Computed values

TaPtGa (space group F-43m, cubic), conduction-band electrons by HSE06 with spin–orbit coupling => Seebeck coefficient at 900 K (doping 1e+18 per cm³) -626 μV/K, Seebeck coefficient at 900 K (doping 1e+19 per cm³) -429 μV/K, Seebeck coefficient at 900 K (doping 1e+20 per cm³) -244 μV/K, Seebeck coefficient at 900 K (doping 1e+21 per cm³) -124 μV/K
BaAg2 (space group P6/mmm, hexagonal) by DFT (r2SCAN) => percent change of axes for 1 percent of volume (a) 0.17, percent change of axes for 1 percent of volume (c) 0.67